First-principles data

According to DFT (r2SCAN), oxygen-site phosphorus in monoclinic hafnia [P2<sub>1</sub>/c] (on the O site with 4 Hf neighbours at a mean 2.20 Å, net spin 1 μB at charge +4 and 0 μB at charge +3) (remark: it has rearranged away from the named sites; one charge is never the lowest (negative U); such values missed their lab check) has a Franck–Condon relaxation energy in charge state +4 after a vertical transition from charge state +3 of 0.87 eV, a dimensionless Huang–Rhys coupling constant S for the defect relaxing in charge state +4 from its charge +3 geometry of 23, an effective phonon energy ħΩ in charge state +4, along the +4/+3 configuration coordinate of 30 meV, a Franck–Condon relaxation energy in charge state +3 after a vertical transition from charge state +4 of 0.90 eV, a dimensionless Huang–Rhys coupling constant S for the defect relaxing in charge state +3 from its charge +4 geometry of 24 and an effective phonon energy ħΩ in charge state +3, along the +4/+3 configuration coordinate of 30 meV.
According to hybrid DFT (HSE06), a complex of a gold substitutional and fluorine in an interstitial position in silicon (net spin 1 μB at charge +1 and 2 μB at charge 0) (remark: it has rearranged away from the named sites; the spin is unsure; such values missed their lab check) has a Franck–Condon relaxation energy in charge state +1 after a vertical transition from charge state 0 of 0.10 eV, a dimensionless Huang–Rhys coupling constant S for the defect relaxing in charge state +1 from its charge 0 geometry of 7.8, an effective phonon energy ħΩ in charge state +1, along the +1/0 configuration coordinate of 13 meV, a Franck–Condon relaxation energy in charge state 0 after a vertical transition from charge state +1 of 0.10 eV, a dimensionless Huang–Rhys coupling constant S for the defect relaxing in charge state 0 from its charge +1 geometry of 7.7 and an effective phonon energy ħΩ in charge state 0, along the +1/0 configuration coordinate of 13 meV.